First-principles data

Within N12, the (11-20) face of CaHgI2 in R-3m, rhombohedral (6.6 Å film) (remark: doubtful: it includes the strain energy of another functional's geometry) is found to have a surface energy of 0.13 J/m².
Within BEEF-vdW, the (10-10) face of Cu11Al in P-62m, hexagonal (7.6 Å film) (remark: doubtful: it includes the strain energy of another functional's geometry) is found to have a surface energy of 1.53 J/m².
Within hybrid DFT (HSE06), the (110) surface of Ru3Ir2NiAl2 in P4/mmm (3.9 Å film) (remark: doubtful: it includes the strain energy of another functional's geometry) is found to have a surface energy of 2.77 J/m².
Within r2SCAN+rVV10, the (100) surface of AuSn in Pnma (17.3 Å film) (remark: doubtful) is found to have a surface energy of 0.96 J/m².
The (10-10) surface of EuHgPb in P63mc (4.3 Å film) was studied in hybrid DFT (HSE06) (remark: doubtful: it includes the strain energy of another functional's geometry), where its surface energy equals 0.71 J/m².
The (10-10) surface of Y3Ni2AuIn3 in P-62m (13.0 Å film) was studied in AM05 (remark: doubtful: it includes the strain energy of another functional's geometry), where its surface energy equals 1.54 J/m².
The (100) surface of WPtCu in P4/nmm (5.5 Å film) was studied in DFT (r2SCAN), where its surface energy equals 2.38 J/m².
The (11-20) face of Sc3HfSn2C2 in P3m1, trigonal (8.3 Å film) was studied in DFT-PBEsol, where its surface energy equals 1.89 J/m².
Within r2SCAN+SOC, the (001) face of Nb2V2C3 in C2/m, monoclinic (14.9 Å film) (remark: doubtful: it includes the strain energy of another functional's geometry) is found to have a surface energy of 2.38 J/m².
The (10-10) surface of Rb2NaRhCl6 in P-3m1 (18.0 Å film) was studied in DFT (r2SCAN), where its surface energy equals 0.13 J/m².
The (010) surface of Ge2STe in P21/m (4.0 Å film) was studied in DFT (r2SCAN), where its surface energy equals 0.18 J/m².
Within SevenNet-l3i5 (machine-learned potential), the (010) surface of Au2SnBi2 in P21/m (6.5 Å film) is found to have a surface energy of 0.26 J/m².
Within DFT-PBEsol, the (100) face of In2Ga3As3Sb2 in Imm2, orthorhombic (8.5 Å film) is found to have a surface energy of 0.50 J/m².
Within HISS, the (001) face of Ti2Nb in I4/mmm, tetragonal (17.5 Å film) (remark: doubtful: it includes the strain energy of another functional's geometry) is found to have a surface energy of 1.71 J/m².
Within DFT (r2SCAN), the (001) face of PdAu2Al6 in Immm, orthorhombic (12.6 Å film) is found to have a surface energy of 1.28 J/m².
The (110) surface of FrInO2 in I-42d (20.2 Å film) was studied in PET-MAD-S 1.6 (machine-learned potential), where its surface energy equals 0.74 J/m².
The (110) face of orthorhombic dimolybdenum carbide (7.4 Å film) was studied in DFT (r2SCAN), where its surface energy equals 3.00 J/m².
The (110) face of zirconium ditelluride (ZrTe2) in C2/m, monoclinic (10.7 Å film) was studied in DFT-PBEsol, where its surface energy equals 0.73 J/m².
The (11-20) face of VB3 in R-3m, rhombohedral (4.4 Å film) was studied in hybrid DFT (HSE06) (remark: doubtful: it includes the strain energy of another functional's geometry), where its surface energy equals 3.36 J/m².
The (111) face of Ir6Al2B in Fm-3m, cubic (9.1 Å film) was studied in DFT-PBEsol, where its surface energy equals 2.52 J/m².
The (10-11) face of calcium titanate (CaTiO3) in R-3, rhombohedral (13.1 Å film) was studied in DFT-PBEsol, where its surface energy equals 1.00 J/m².
Within WC, the (001) face of LuVO3 in Pnma, orthorhombic (10.3 Å film) (remark: doubtful: it includes the strain energy of another functional's geometry) is found to have a surface energy of 1.65 J/m².
The (11-20) surface of BaPtZn in P63/mmc (4.4 Å film) was studied in r2SCAN+SOC (remark: doubtful: it includes the strain energy of another functional's geometry), where its surface energy equals 0.65 J/m².
Within PET-OMat-S (machine-learned potential), the (100) face of CdZn2Te3 in Cmc21, orthorhombic (6.6 Å film) is found to have a surface energy of 0.19 J/m².
Within HSEsol, the (10-10) surface of WMoRu6 in P-3m1 (9.4 Å film) (remark: doubtful: it includes the strain energy of another functional's geometry) is found to have a surface energy of 3.37 J/m².
Within DFT (r2SCAN), the (010) face of HgZn2S3 in Fdd2, orthorhombic (5.9 Å film) is found to have a surface energy of 0.42 J/m².
The (101) face of Co4Cu in I4/m, tetragonal (8.9 Å film) was studied in DFT-PBEsol, where its surface energy equals 2.96 J/m².
Within DFT (r2SCAN), the (11-20) face of Sr2Ag6In in P-3m1, trigonal (12.3 Å film) is found to have a surface energy of 0.78 J/m².
Within PET-OMat-S (machine-learned potential), the (100) face of marcasite-type nickel diarsenide (7.1 Å film) is found to have a surface energy of 1.17 J/m².
Within DFT-PBEsol, the (010) face of Y2Fe2CSn2 in C2/m, monoclinic (10.1 Å film) is found to have a surface energy of 1.82 J/m².
The (100) surface of FeCoPt in Imm2 (3.9 Å film) was studied in DFT (r2SCAN) (remark: doubtful: it includes the strain energy of another functional's geometry), where its surface energy equals 2.14 J/m².
Within DFT (r2SCAN), the (100) face of Cu2Zn3 in Fdd2, orthorhombic (8.7 Å film) is found to have a surface energy of 1.08 J/m².